First-principles data

Formula, Symmetry, lab value, Method, Remark, Result
intermetallic YAl, "Pm-3m, #221", -, vdW-DF-cx, -, Poisson's ratio (Hill average) 0.262
intermetallic RuAl12, "Im-3, #204", -, PBEsol, -, Poisson's ratio (Hill average) 0.239; longitudinal speed of sound in a polycrystal 7.384 km/s; transverse speed of sound in a polycrystal 4.325 km/s; elastic Debye temperature 566.4 K
Ir4As4Te3Se, "R3, #146", -, PBEsol, -, Poisson's ratio (Hill average) 0.249; longitudinal speed of sound in a polycrystal 5.123 km/s; transverse speed of sound in a polycrystal 2.963 km/s; elastic Debye temperature 366.5 K
intermetallic Ta3In, "Pm-3n, #223", -, SevenNet-0 (machine-learned potential), -, Poisson's ratio (Hill average) 0.399; longitudinal speed of sound in a polycrystal 4.077 km/s; transverse speed of sound in a polycrystal 1.670 km/s; elastic Debye temperature 210.8 K
Sr2IrBiO6 (strontium iridium bismuth oxide), "P-1, #2", -, PBEsol, not the ground state, Poisson's ratio (Hill average) 0.401; longitudinal speed of sound in a polycrystal 4.562 km/s; transverse speed of sound in a polycrystal 1.852 km/s; elastic Debye temperature 258.5 K
TiFeH (titanium iron hydride), "Pmma, #51", -, r2SCAN, -, Poisson's ratio (Hill average) 0.298; longitudinal speed of sound in a polycrystal 7.160 km/s; transverse speed of sound in a polycrystal 3.839 km/s; elastic Debye temperature 608.3 K
Ba2LaFeO6 (barium lanthanum iron oxide), "Fm-3m, #225", -, HSE06, not the ground state, Poisson's ratio (Hill average) 0.312; longitudinal speed of sound in a polycrystal 5.723 km/s; transverse speed of sound in a polycrystal 2.993 km/s; elastic Debye temperature 407.0 K
BaSrMgH6 (barium strontium magnesium hydride), "P3m1, #156", -, PBEsol, -, Poisson's ratio (Hill average) 0.184; longitudinal speed of sound in a polycrystal 5.009 km/s; transverse speed of sound in a polycrystal 3.117 km/s; elastic Debye temperature 438.2 K
VNbRbCsN4, "F-43m, #216", -, PBEsol, -, Poisson's ratio (Hill average) 0.357; longitudinal speed of sound in a polycrystal 5.808 km/s; transverse speed of sound in a polycrystal 2.736 km/s; elastic Debye temperature 340.5 K
CaP2 (calcium phosphide), "P2_1/m, #11", -, PBEsol, -, Poisson's ratio (Hill average) 0.297; longitudinal speed of sound in a polycrystal 5.586 km/s; transverse speed of sound in a polycrystal 3.003 km/s; elastic Debye temperature 371.6 K
Ir4As4TeSe3, "R3, #146", -, PBEsol, -, Poisson's ratio (Hill average) 0.249; longitudinal speed of sound in a polycrystal 5.270 km/s; transverse speed of sound in a polycrystal 3.045 km/s; elastic Debye temperature 383.7 K
intermetallic W3Fe4Ga, "Pmmm, #47", -, PBEsol, doubtful, Poisson's ratio (Hill average) 0.349; longitudinal speed of sound in a polycrystal 5.156 km/s; transverse speed of sound in a polycrystal 2.485 km/s; elastic Debye temperature 356.1 K
Au3TaS4 (gold tantalum sulfide), "P-43m, #215", -, r2SCAN, -, Poisson's ratio (Hill average) 0.286; longitudinal speed of sound in a polycrystal 2.939 km/s; transverse speed of sound in a polycrystal 1.609 km/s; elastic Debye temperature 180.1 K
Cd3CoO4 (cadmium cobalt oxide), "Pm-3m, #221", -, PBEsol, not the ground state, Poisson's ratio (Hill average) 0.371; longitudinal speed of sound in a polycrystal 5.236 km/s; transverse speed of sound in a polycrystal 2.370 km/s; elastic Debye temperature 345.2 K
K3CrH6, Fm-3m, -, PBEsol, -, Poisson's ratio (Hill average) 0.246; longitudinal speed of sound in a polycrystal 4.831 km/s; transverse speed of sound in a polycrystal 2.805 km/s; elastic Debye temperature 376.9 K
ScMg2Cu2, P-1, -, MACE-MPA-0 (machine-learned potential), -, Poisson's ratio (Hill average) 0.299; longitudinal speed of sound in a polycrystal 4.929 km/s; transverse speed of sound in a polycrystal 2.640 km/s; elastic Debye temperature 330.5 K
MnZn12, Im-3, -, MACE-MPA-0 (machine-learned potential), -, Poisson's ratio (Hill average) 0.425; longitudinal speed of sound in a polycrystal 3.421 km/s; transverse speed of sound in a polycrystal 1.232 km/s; elastic Debye temperature 167.4 K
intermetallic Hf3Pb, "Pm-3m, #221", -, PBEsol, -, Poisson's ratio (Hill average) 0.330; longitudinal speed of sound in a polycrystal 3.461 km/s; transverse speed of sound in a polycrystal 1.745 km/s; elastic Debye temperature 209.4 K
NaCl-type LaTe, -, "Debye temperature = 175 K (NaCl type, calorimetric, from specific heat at helium temperatures)", rev-vdW-DF2, -, Poisson's ratio (Hill average) 0.350; longitudinal speed of sound in a polycrystal 3.627 km/s; transverse speed of sound in a polycrystal 1.740 km/s; elastic Debye temperature 179.6 K
intermetallic HfZrW4, "F-43m, #216", -, HSE06, -, Poisson's ratio (Hill average) 0.302; longitudinal speed of sound in a polycrystal 4.969 km/s; transverse speed of sound in a polycrystal 2.644 km/s; elastic Debye temperature 333.8 K
intermetallic NiPdAuZn, "Pmmm, #47", -, HSE06, doubtful: the cell isn't fully relaxed, Poisson's ratio (Hill average) 0.323; longitudinal speed of sound in a polycrystal 4.219 km/s; transverse speed of sound in a polycrystal 2.159 km/s; elastic Debye temperature 294.7 K
intermetallic Ba2Au, "Fd-3m, #227", -, PBEsol, -, Poisson's ratio (Hill average) 0.305; longitudinal speed of sound in a polycrystal 1.904 km/s; transverse speed of sound in a polycrystal 1.007 km/s; elastic Debye temperature 92.66 K
GaTe, R-3m, -, HSE06+D3(BJ), -, Poisson's ratio (Hill average) 0.225
Fe13Co2Ir, P4/mmm, -, PBEsol, -, Poisson's ratio (Hill average) 0.290; longitudinal speed of sound in a polycrystal 6.064 km/s; transverse speed of sound in a polycrystal 3.297 km/s; elastic Debye temperature 488.2 K